First-principles data

compound  system  functional  remark  intrinsic coercive field from the maximum slope of the switching path, forward [MV/cm]  backward-switching intrinsic Ec, from the steepest gradient of the energy–polarization path [MV/cm]
polar orthorhombic (Pca21) ZrO2 with La on 3.12% of the cation sites and F on 1.56% of the anion sites  stress-free, one quasi-random Zr31LaO63F cell, uniform polarization reversal through the tetragonal structure  PBEsol  the same calculation in r2SCAN+rVV10 missed its lab check; real films switch at far lower fields  9.6  9.7
Pca2₁ ZrO2 with 12.5% Ta on cation sites and 6.25% N on anion sites  zero pressure, single Zr28Ta4O60N4 SQS realization, uniform (no nucleation or domain walls) switching via Pbcm with through-plane O displacement past the cations  PBEsol  the same calculation in r2SCAN+rVV10 missed its lab check; real films switch at far lower fields  14.9  14.2